First-principles data

Compound  Space group  Theory  Remark  E_form [eV/atom]
SrZn2AlSi  I4mm  HSE06  doubtful: it includes the strain energy of another functional's geometry  -0.30